Simulation summary

r²SCAN predicts that cubic GaRh2Mn (Fm-3m, cubic) has a density of states within about 0.2 eV of the Fermi level of 0.606 states/eV per atom, a mean Fermi velocity of 3.123 10⁵ m/s, a spin polarisation near the Fermi level of 63.87 % and a largest spin moment on one atom of 3.856 μB.
optB88-vdW predicts that the (001) surface of CoCu2 (P2/m) (18.5 Å film) has a density of states within about 0.2 eV of the Fermi level of 0.963 states/eV per atom, a spin polarisation near the Fermi level of -65.34 % and a largest spin moment on one atom of 1.555 μB.
OFR2 predicts that hexagonal InMg2N (P63/mmc, hexagonal) has a density of states within about 0.2 eV of the Fermi level of 0.276 states/eV per atom.
HSE predicts that the (010) surface of BaSr2FeO5 (Immm) (11.7 Å film) has a density of states within about 0.2 eV of the Fermi level of 0.034 states/eV per atom, a spin polarisation near the Fermi level of 100 % and a largest spin moment on one atom of 3.875 μB.
MS-PBEl gives the (10-10) hexagonal Al3PdMg3Ge2 surface (P-62m, hexagonal) (17.5 Å film) a density of states within about 0.2 eV of the Fermi level of 0.283 states/eV per atom.
r2SCAN+rVV10 predicts that inverse Heusler CoFe2Si has a density of states within about 0.2 eV of the Fermi level of 0.507 states/eV per atom, a mean Fermi velocity of 3.881 10⁵ m/s, a spin polarisation near the Fermi level of -5.46 % and a largest spin moment on one atom of 2.824 μB.
HSE gives monoclinic InSbTe4 (C2/m, monoclinic) a density of states within about 0.2 eV of the Fermi level of 0.477 states/eV per atom.
GGA-PBEsol predicts that the (100) monoclinic Ga2Pt7Ba3 surface (C2/m, monoclinic) (4.6 Å film) has a density of states within about 0.2 eV of the Fermi level of 0.388 states/eV per atom.
LDA predicts that the (001) surface of MgIrO4 (P21/c) (7.5 Å film) has a density of states within about 0.2 eV of the Fermi level of 0.746 states/eV per atom.
HSE predicts that hexagonal AlCr4GeC2 (P-6m2, hexagonal) has a density of states within about 0.2 eV of the Fermi level of 0.459 states/eV per atom.
r²SCAN gives the (001) monoclinic strontium mononitride surface (C2/m, monoclinic) (19.9 Å film) a density of states within about 0.2 eV of the Fermi level of 0.575 states/eV per atom.
rev-vdW-DF2 gives a 2D form of monoclinic ReMo2WSe8 (Pm, monoclinic) (1 layer) a density of states within about 0.2 eV of the Fermi level of 0.436 states/eV per atom.
r²SCAN predicts that the (110) surface of TaNb2Mn3 (P4/mmm) (4.3 Å film) has a density of states within about 0.2 eV of the Fermi level of 0.909 states/eV per atom, a spin polarisation near the Fermi level of -29.65 % and a largest spin moment on one atom of 3.084 μB.
LDA gives the (001) tetragonal Cu3Ag surface (P4/nmm, tetragonal) (13.7 Å film) a density of states within about 0.2 eV of the Fermi level of 0.281 states/eV per atom.
GGA-PBEsol predicts that hexagonal Ti2ZrHf6 (P6/mmm, hexagonal) has a density of states within about 0.2 eV of the Fermi level of 0.917 states/eV per atom.
r²SCAN predicts that the (10-11) surface of Au2Sn3 (R-3c) (11.7 Å film) has a density of states within about 0.2 eV of the Fermi level of 0.441 states/eV per atom.